DFT results

Calculations on the (11-22) face of zirconium oxide (Zr3O) (space group P6_322, #182) with r2SCAN meta-GGA yield a WF of 3.24 eV.
Calculations on intermetallic La2PdCu3 (space group Fmmm, #69) with anisotropic Eliashberg theory in r²SCAN yield an anisotropic Eliashberg Tc (r2SCAN, with any spin-orbit correction) of 1.4 K.
With r2SCAN meta-GGA, we obtain for the (151) face of intermetallic YInSn2 (space group Cmmm, #65) a surface energy of 0.74 J m-2.
With r2SCAN meta-GGA, we obtain for CsCl-type MnHg (space group Pm-3m, #221) a ρ of 11.60 g/cc, an energy above the lowest-energy combination of other phases of 35 meV/atom, an energy of cohesion of 1.81 eV per atom and a DOS at EF of 0.46 per eV per atom.
Calculations on NiSeO4 (space group Cmcm, #63) with r²SCAN+U yield an incompressibility of 83 GPa.
With HSE06 hybrid DFT, we obtain for BaGe2O5 (space group Cmce, #64) an atomic volume of 12.3 Å^3/atom.
With B3LYP, we obtain for sodium tantalum oxide (NaTaO3) (space group R-3c, #167) a magnetic moment per atom of 0.00 μB/atom.
With r2SCAN meta-GGA, we obtain for strontium rhodium phosphide (Sr2Rh6P5) (space group I4/mmm, #139) an incompressibility of 109 GPa.